| formula | space group | case | method | remark | result |
|---|---|---|---|---|---|
| Ba2SrPd9 | C2/m, no. 12 | neutral Pd self-interstitial, 36-atom cell | HISS | doubtful: the average over energy may be far from the value at the Fermi level itself, and can even change the other way | density of states within about 0.4 eV of the Fermi level 0.464 states/eV per atom |
| Ir5GaAl4 | P4/mmm | neutral Ga-on-Ir antisite (site 1 of 3), 40-atom cell | rMS-RPBEl | - | density of states within about 0.4 eV of the Fermi level 0.375 states/eV per atom |
| Y2PtCu4Ga3 | P-4m2 | - | vdW-DF2 | - | density of states within about 0.4 eV of the Fermi level 0.530 states/eV per atom |
| Ag3CuIn8 | P422, no. 89 | neutral In vacancy, 24-atom cell | HSE06 | - | density of states within about 0.4 eV of the Fermi level 0.357 states/eV per atom |
| Ru4IrCo5 | P3m1, no. 156 | Cu-for-Co substitution (site 1 of 5), 20% Cu | LDA | - | density of states within about 0.4 eV of the Fermi level 1.004 states/eV per atom; spin polarisation near the Fermi level -17.37 %; net spin moment of the cell 5.846 μB; largest spin moment on one atom 1.582 μB |
| VMoO5 | P4/n, no. 85 | La-for-Mo substitution, 1 in 4 | HSE06 | - | density of states within about 0.4 eV of the Fermi level 0.087 states/eV per atom; spin polarisation near the Fermi level 85.30 %; net spin moment of the cell 1 μB; largest spin moment on one atom 0.156 μB |
| La4Ge3 | I-43d, no. 220 | neutral Ge vacancy, 28-atom cell | r2SCAN | doubtful | density of states within about 0.4 eV of the Fermi level 0.701 states/eV per atom |
| Sn2Ge3 | Cm, no. 8 | - | HSE06 | - | density of states within about 0.4 eV of the Fermi level 0.037 states/eV per atom |